Simulation summary

DFT (r2SCAN) gives a neutral Al vacancy defect (Vac_{Al}) (site 1 of 3) in ordered In0.4Al0.6As0.4Sb0.6 in Cm (30-atom host supercell, chemical potentials taken from the elemental phases) (remark: doubtful) an E_f of 3.23 eV. PET-MAD-S 1.6 (machine-learned potential) gives a neutral Y vacancy defect (Vac_{Y}) in Ru2Si2Y in I4/mmm (25-atom host supercell, chemical potentials taken from the elemental phases) an E_f of 5.13 eV. PBE+D3(BJ) gives a neutral S-on-Se antisite (S_{Se}) in ordered Hf0.5Zr0.5SSe in P-3m1 (24-atom host supercell, chemical potentials taken from the elemental phases) an E_f of -0.55 eV. AM05 gives a neutral Nb-on-Ta antisite (Nb_{Ta}) in ordered Ta0.5Nb0.5Al3 in Cmmm (32-atom host supercell, chemical potentials taken from the elemental phases) (remark: doubtful: it includes the strain energy of another functional's geometry) an E_f of -0.40 eV. DFT (LDA) gives a neutral Sc-on-In antisite (Sc_{In}) in ordered Sc0.5In0.5N in P3m1 (36-atom host supercell, chemical potentials taken from the elemental phases) (remark: doubtful: it includes the strain energy of another functional's geometry) an E_f of -3.82 eV. PET-OMat-S (machine-learned potential) predicts that a neutral Si vacancy (site 3 of 3) in HfZrCu2Si4 in P4mm (32-atom cell, from the pure elements) has an E_f of 2.02 eV. DFT-PBE gives a neutral Al vacancy in AlSc4N5 in R-3m (40-atom cell, from the pure elements) (remark: doubtful) an E_f of 7.66 eV. DFT-PBE gives a neutral H interstitial defect (H_{i}) in zinc-blende CdS in F-43m (S-rich limit, 32-atom supercell) (remark: doubtful: it includes the strain energy of another functional's geometry) an E_f of 1.94 eV.